Cs2KAgF6 (Fm-3m) was studied in DFT-r2SCAN, where its density equals 4.48 g/cm³, its energy above competing phases equals -39 meV/atom and its cohesive energy equals 3.41 eV/atom.
CaAg2VO4 (P1) was studied in r2SCAN+U, where its density equals 5.30 g/cm³, its energy above competing phases equals 31 meV/atom and its states at Fermi level equals 0.04 per eV per atom.
Within r2SCAN+U, LaTi3O6 (P2_12_12_1) is found to have a density of 5.20 g/cm³ and an energy above competing phases of 19 meV/atom.
Within r2SCAN+rVV10, CrFe3As3 (Cmcm) is found to have a density of 7.03 g/cm³, an energy above competing phases of 113 meV/atom, a cohesive energy of 4.04 eV/atom and a states at Fermi level of 0.51 per eV per atom.
Within DFT-r2SCAN, CuTe2Cl (P21/c) is found to have a density of 5.12 g/cm³, an energy above competing phases of -47 meV/atom and a cohesive energy of 2.79 eV/atom.
Within DFT-r2SCAN, SrRh2Ge4 (C2/m) is found to have a density of 6.92 g/cm³, an energy above competing phases of 219 meV/atom, a cohesive energy of 4.42 eV/atom and a states at Fermi level of 0.44 per eV per atom.
OsN2 (R-3) was studied in DFT-r2SCAN, where its density equals 12.86 g/cm³, its energy above competing phases equals 778 meV/atom, its cohesive energy equals 5.13 eV/atom and its states at Fermi level equals 0.39 per eV per atom.
Within DFT-r2SCAN, BaMnPd6 (Fm-3m) is found to have a density of 9.97 g/cm³, an energy above competing phases of 215 meV/atom, a cohesive energy of 3.96 eV/atom and a states at Fermi level of 0.76 per eV per atom.
Within DFT-r2SCAN, BaZn4O5 (I4/mcm) is found to have a density of 5.18 g/cm³, an energy above competing phases of 163 meV/atom and a cohesive energy of 3.94 eV/atom.
Within DFT-r2SCAN, SrCu4O3 (P-1) is found to have a density of 5.85 g/cm³, an energy above competing phases of 55 meV/atom and a cohesive energy of 4.35 eV/atom.
ScNbO3 (Pca2_1) was studied in r2SCAN+rVV10, where its density equals 5.43 g/cm³, its energy above competing phases equals 6 meV/atom and its cohesive energy equals 7.20 eV/atom.
MoSeF7 (P2_1) was studied in r2SCAN+U+rVV10, where its density equals 3.81 g/cm³ and its energy above competing phases equals 26 meV/atom.
Ru6Si (P2_1/m) was studied in DFT-r2SCAN, where its density equals 11.37 g/cm³, its energy above competing phases equals 35 meV/atom, its cohesive energy equals 6.22 eV/atom and its states at Fermi level equals 0.65 per eV per atom.
Cs20P6SI14 (P-3) was studied in DFT-r2SCAN, where its density equals 3.64 g/cm³, its energy above competing phases equals 59 meV/atom and its cohesive energy equals 2.73 eV/atom.
Within DFT-r2SCAN, Sc2S3 (Fddd) is found to have a density of 2.89 g/cm³, an energy above competing phases of -126 meV/atom and a cohesive energy of 5.57 eV/atom. Experiment gives it a density of 2.96 g/cm³ (orthorhombic, powder, x-ray diffraction) and a cohesive energy of 5.71 eV per atom (heats of formation).
AlGe4 (Cmcm) was studied in DFT-r2SCAN, where its density equals 4.80 g/cm³, its energy above competing phases equals 23 meV/atom, its cohesive energy equals 3.80 eV/atom and its states at Fermi level equals 0.10 per eV per atom.